Calculated properties

Task: estimate the r2SCAN+U result for NaFeP2O6F2 (space group P21/c).
Answer: number of 3d electrons per iron atom in filled states 5.6, centre of gravity of the occupied Fe 3d states with respect to the top of the valence band -5.68 eV, number of 3p electrons per phosphorus atom in filled states 1.0, centre of gravity of the occupied P 3p states with respect to the top of the valence band -5.08 eV, number of 2p electrons per oxygen atom in filled states 5.1 and centre of gravity of the occupied O 2p states with respect to the top of the valence band -2.63 eV